First-principles data

According to r²SCAN+rVV10, AuTaSbS5 in P-1 has an energy above the convex hull of competing phases of 63 meV/atom and a cohesive energy of 4.32 eV per atom. At the r2SCAN level, AlCr2TiN4 in P3m1 shows an energy above the convex hull of competing phases of 112 meV/atom, a cohesive energy of 5.51 eV per atom and an electronic DOS g(E_F) of 0.29 per eV per atom. According to r2SCAN, rhombohedral Ir3ZrRhBi3O14 in R-3m has an energy above the convex hull of competing phases of 35 meV/atom and an electronic DOS g(E_F) of 0.36 per eV per atom. At the HSE06 level, triclinic VAg2Cs4PS8 in P1 shows an energy above the convex hull of competing phases of 5 meV/atom. According to r2SCAN, orthorhombic AlInBaSi in Pmn21 has an energy above the convex hull of competing phases of 61 meV/atom, a cohesive energy of 3.59 eV per atom and an electronic DOS g(E_F) of 0.13 per eV per atom. At the r2SCAN level, ZnScO in P3 shows an energy above the convex hull of competing phases of 75 meV/atom, a cohesive energy of 5.01 eV per atom and an electronic DOS g(E_F) of 0.25 per eV per atom. At the r2SCAN level, monoclinic ErEuCe3N5 in Cm shows an energy above the convex hull of competing phases of 23 meV/atom and an electronic DOS g(E_F) of 0.78 per eV per atom. At the r2SCAN level, orthorhombic Al5AuSi4 in Cmcm shows an energy above the convex hull of competing phases of 134 meV/atom. According to r²SCAN+rVV10, triclinic MoBiSbSe5 in P1 has an energy above the convex hull of competing phases of 45 meV/atom. At the r²SCAN+U level, LiBeTiF7 in R3 shows an energy above the convex hull of competing phases of 25 meV/atom. At the r²SCAN+rVV10 level, monoclinic PtZr2Sb4 in P21/m shows an energy above the convex hull of competing phases of 98 meV/atom and an electronic DOS g(E_F) of 0.42 per eV per atom. According to r2SCAN, dzharkenite (iron diselenide) has an energy above the convex hull of competing phases of 52 meV/atom.